Computed values

We ran r2SCAN on Ti4Pt2Si3Ge in #38 and found that its density is 8.206 g/cm³, its mean distance to the nearest neighbour is 2.453 Å, its lattice constant a is 3.827 Å, its lattice constant b is 8.863 Å, its lattice constant c is 8.812 Å and its mean distance from Si to its 9 nearest neighbours is 2.567 Å. We ran r2SCAN on Y3LuS3O4 in #38 and found that its density is 5.452 g/cm³, its mean distance to the nearest neighbour is 2.258 Å, its lattice constant a is 8.155 Å, its lattice constant b is 3.753 Å, its lattice constant c is 11.98 Å and its mean distance from Y to its 4 nearest neighbours is 2.254 Å. We ran HSE06 on Li2TlI2Cl in #121 and found that its density is 4.450 g/cm³, its mean distance to the nearest neighbour is 2.695 Å, its lattice constant a is 6.011 Å, its lattice constant c is 20.96 Å, its mean distance from I to its 2 nearest neighbours is 2.824 Å and its mean distance from Cl to its 2 nearest neighbours is 2.323 Å. We ran r2SCAN+D3(BJ) on AlInB6N6P2 in C2 and found that its density is 1.633 g/cm³, its mean distance to the nearest neighbour is 1.550 Å, its lattice constant a is 8.186 Å, its lattice constant b is 18.56 Å, its lattice constant c is 4.981 Å and its β of the conventional cell is 108.6 °. We ran HSE06 on LuWN3 in #15 and found that its density is 8.858 g/cm³, its mean distance to the nearest neighbour is 1.907 Å, its lattice constant a is 11.12 Å, its lattice constant b is 9.469 Å, its lattice constant c is 6.193 Å and its β of the conventional cell is 112.8 °. When Ti6Cu4In3Pb3 in Amm2 is calculated with r2SCAN, the density is 8.754 g/cm³, the mean distance to the nearest neighbour is 2.713 Å, the lattice constant a is 6.207 Å, the lattice constant b is 12.64 Å, the lattice constant c is 7.288 Å and the mean distance from In to its 12 nearest neighbours is 2.992 Å. When Nb4RuIrCo6 in P2/m is calculated with r2SCAN, the density is 10.65 g/cm³, the mean distance to the nearest neighbour is 2.525 Å, the mean distance from Ir to its 6 nearest neighbours is 2.453 Å and the mean distance from Ru to its 6 nearest neighbours is 2.435 Å. We ran r2SCAN on Hf8Sb3As in #38 and found that its density is 12.24 g/cm³, its mean distance to the nearest neighbour is 2.849 Å, its lattice constant a is 5.750 Å, its lattice constant b is 5.748 Å, its lattice constant c is 15.34 Å and its mean distance from As to its 9 nearest neighbours is 2.894 Å. When Ge2SbTe3 in #11 is calculated with r2SCAN+rVV10, the density is 5.926 g/cm³, the mean distance to the nearest neighbour is 2.748 Å, the lattice constant a is 8.611 Å, the lattice constant b is 3.976 Å, the lattice constant c is 10.64 Å and the β of the conventional cell is 91.16 °. When W2Pt6Cu3Ag in #107 is calculated with r2SCAN, the density is 17.40 g/cm³, the mean distance to the nearest neighbour is 2.682 Å, the lattice constant a is 3.943 Å, the lattice constant c is 22.55 Å, the mean distance from Cu to its 12 nearest neighbours is 2.728 Å and the mean distance from Ag to its 12 nearest neighbours is 2.790 Å. When Li2UF8 in #139 is calculated with HSE06, the density is 4.846 g/cm³, the mean distance to the nearest neighbour is 2.129 Å, the lattice constant a is 5.230 Å, the lattice constant c is 10.12 Å and the mean distance from Li to its 8 nearest neighbours is 2.262 Å. When Hf2ZrO in #5 is calculated with r2SCAN, the density is 11.13 g/cm³, the mean distance to the nearest neighbour is 2.241 Å, the lattice constant a is 5.603 Å, the lattice constant b is 9.650 Å, the lattice constant c is 5.123 Å and the β of the conventional cell is 90.57 °. When Pd5Pt3Si in #44 is calculated with r2SCAN, the density is 14.34 g/cm³, the mean distance to the nearest neighbour is 2.672 Å, the lattice constant a is 3.909 Å, the lattice constant b is 8.221 Å, the lattice constant c is 8.254 Å and the mean distance from Pd to its 12 nearest neighbours is 2.761 Å. We ran r2SCAN on Zr4RuRh3 in #38 and found that its density is 8.980 g/cm³, its mean distance to the nearest neighbour is 2.712 Å, its lattice constant a is 4.423 Å, its lattice constant b is 3.299 Å, its lattice constant c is 19.63 Å and its mean distance from Rh to its 11 nearest neighbours is 2.927 Å. We ran r2SCAN on CrNi2Rh in P4/mmm (remark: doubtful) and found that its density is 9.429 g/cm³, its mean distance to the nearest neighbour is 2.558 Å, its mean distance from Rh to its 12 nearest neighbours is 2.569 Å and its mean distance from Ni to its 12 nearest neighbours is 2.569 Å. We ran HSE06 on Rb2PdBrCl2I in #38 and found that its density is 3.527 g/cm³, its mean distance to the nearest neighbour is 2.695 Å, its lattice constant a is 4.579 Å, its lattice constant b is 11.54 Å, its lattice constant c is 9.895 Å and its mean distance from Cl to its nearest neighbour is 2.313 Å.